First-principles data

| formula | system | method | remark | result |
|---|---|---|---|---|
| the reaction SiIOC(CH3)(CHC(CH3)(O))* → acac* + SiI* on Co/Si-terminated CoSi2(110) | acac: acetylacetonate | rev-vdW-DF2 | not checked against measurements | reaction energy at infinite separation of the adsorbed species -0.22 eV |
| SnF₄(001) | ligand transfer F* + TiCl4 → Cl* + TiFCl3, which hands Cl to a top Sn atom (originally bonded to 6 F; already with 2 Cl in place of as many F), in-plane supercell area: 1.65 nm2 | ωB97M-V//r2SCAN+rVV10 | not checked against measurements; a state may be metastable | reaction energy with the surface in its lowest-energy configuration found, separated reactants to separated products -0.03 eV |